crystal  system  method  remark  result
sublimation 1/2 Ga2(C4H7O2)2(Et)4(s) → GaC8H17O2(g) (C4H7O2 has SMILES CC(=O)C(C)[O-])  molecular crystal, space group P-1, 2 formula units per primitive cell, hypothetical packing copied from the Al analogue, an ordered model of a disordered crystal  rev-vdW-DF2  this method missed its lab check on differences between like compounds; this functional's sublimation energies depend on the pseudopotentials  energy of sublimation in the static-lattice approximation 117.2 kJ/mol; Δ_subH at 298 K (approximated by static Δ_subE − 2RT) 112.2 kJ/mol
solid La(C11H17)3 (C11H17 has SMILES CCc1c(C)c(C)[c-](C)c1C)  molecular crystal, space group P-1, 2 formula units per primitive cell  r²SCAN-D4//rev-vdW-DF2  the same calculation in rev-vdW-DF2 missed its lab check on differences between like compounds  energy of sublimation in the static-lattice approximation 151.5 kJ/mol; Δ_subH at 298 K (approximated by static Δ_subE − 2RT) 146.5 kJ/mol; change in D4 dispersion energy on sublimation (static, gas minus crystal) 106.2 kJ/mol